Simulation summary

Re5Fe (Cmmm), on the lattice of Mn5Fe by r2SCAN (remark: doubtful: a control may not isolate what it is meant to, or may not be quite as described) -> B0 514 GPa
Cu2 Ga2 La1 (P4/nmm, No. 129), lattice parameters set to LaIr2Ga2 values by PET-OMat-S (machine-learned potential) -> B0 70 GPa